We ran PBEsol ΔSCF on HSE06 geometries on a Si atom (bonded to 3 Si at 2.31 to 2.38 Å; 0.0 Å from the defect's centre; 0.7 Å into the Si from the interface) at a Si dangling bond (backed by three Si, a centre of the Pb family) (charge -1; 0.7 Å into the Si from the interface) in a stack of SiO2 on Si(001) (model 3) (remark: atoms' shifts narrowly missed their lab check; one small model of the interface; the frozen core made Si's shifts 12% too large in test molecules) and found that its Si 2p binding energy minus its mean over interior atoms of the silicon without the defect is -1.35 eV, its Si 2p core-level shift in the initial-state approximation, relative to the average for atoms inside the silicon in the absence of the defect is -1.41 eV and its final-state component of the Si 2p CLS (vs. defect-free Si interior average) is 0.06 eV.

When a Si atom (bonded to 1 F at 1.59 Å and 3 C at 1.86 to 1.89 Å; bonded to the added F; 0.8 Å into the 4H-SiC from the interface at the Si face (0001) of 4H-SiC) at a Si dangling bond (backed by three C) with added F (charge 0; 0.1 Å into the 4H-SiC from the interface at the Si face (0001) of 4H-SiC) in a stack of SiO2/4H-SiC stack with (0001) and (000-1) interfaces is calculated with PBEsol ΔSCF on HSE06 geometries (remark: atoms' shifts narrowly missed their lab check; one small model of the interface; the frozen core made Si's shifts 12% too large in test molecules), the ΔE_B(Si 2p) relative to the mean E_B inside the 4H-SiC without the defect is 0.69 eV, the Si 2p initial-state shift with respect to the average binding energy in the interior of the 4H-SiC without the defect is 0.31 eV and the core-hole relaxation contribution to the Si 2p chemical shift vs. the defect-free 4H-SiC interior average is 0.38 eV.